| Crystal | System | Functional | Result |
|---|---|---|---|
| gas-phase ligand exchange GeCl4 + Al(N(CH3)2)3 → GeCl3N(CH3)2 + Al(N(CH3)2)2Cl | - | ωB97X-D3(BJ) | Ge-Cl distance (reacting bond in the first reactant) 2.11 Å; Ge-Cl Mayer bond order (reacting bond in the first reactant) 1.12; Hirshfeld charge on the Ge in the first reactant 0.42 e; Al-N distance (reacting bond in the second reactant) 1.78 Å; Al-N Mayer bond order (reacting bond in the second reactant) 1.11; Hirshfeld charge on the Al in the second reactant 0.58 e |
| the transition state of the gas-phase ligand exchange GeCl4 + AlI3 → GeCl3I + AlClI2 | singlet path | ωB97X-D3(BJ) | Ge-Cl distance (breaking bond) 2.39 Å; Ge-Cl Mayer bond order (breaking bond) 0.58; Al-I distance (breaking bond) 2.56 Å; Al-I Mayer bond order (breaking bond) 0.78; Ge-I distance (forming bond) 2.77 Å; Ge-I Mayer bond order (forming bond) 0.65 |
| gaseous GeCl2Br2⁺ | doublet, cation of: dibromodichlorogermane | ωB97X-D3(BJ) | Ge-Cl distance (center to ligand) 2.061 Å; Ge-Br distance (center to ligand) 2.321 Å; Br-Ge-Br angle 78 degrees; Br-Ge-Cl angle 114 degrees; Cl-Ge-Cl angle 118 degrees |
| intermediate in the aqueous cleavage of the Ge-Cl bond of Ge(OH)3-Cl by H2O2 (keeping its O-O bond) | 3 further explicit waters, etchant at 1 mol/L, associative path; at this point: adduct | B3LYP-D4/C-PCM | Ge-Cl distance (bond to the leaving group) 2.397 Å |
| gaseous GeCl2(NCMe) | name: (acetonitrile)dichlorogermanium | ωB97X-D3(BJ) | Ge-Cl distance (center to ligand) 2.213 Å; Ge-N distance 2.386 Å; Cl-Ge-Cl angle 99 degrees; Cl-Ge-N angle 88 degrees |
| the transition state of the gas-phase ligand exchange GeCl4 + SiH2I2 → GeCl3I + SiH2ClI | singlet path | ωB97X-D3(BJ) | Ge-Cl distance (breaking bond) 2.59 Å; Ge-Cl Mayer bond order (breaking bond) 0.46; Si-I distance (breaking bond) 2.53 Å; Si-I Mayer bond order (breaking bond) 0.82; Ge-I distance (forming bond) 2.57 Å; Ge-I Mayer bond order (forming bond) 0.77 |
| the reactant complex of the gas-phase abstraction GeCl2 + SiH3 → GeCl + SiH3Cl | doublet | ωB97X-D3(BJ) | Ge-Cl distance (bond that the reaction breaks) 2.16 Å; Ge-Cl Mayer bond order (bond that the reaction breaks) 1.04; Si-Cl distance (bond that the reaction forms) 3.67 Å; Si-Cl Mayer bond order (bond that the reaction forms) 0.04 |
| gaseous GeCl(OH)2⁻ | singlet, anion of: chlorodihydroxogermanium | ωB97X-D3(BJ) | Ge-Cl distance 2.418 Å; shortest Ge-O distance (center to ligand) 1.842 Å; longest Ge-O distance (center to ligand) 1.863 Å; smallest Cl-Ge-O angle 90 degrees; largest Cl-Ge-O angle 98 degrees; O-Ge-O angle 96 degrees |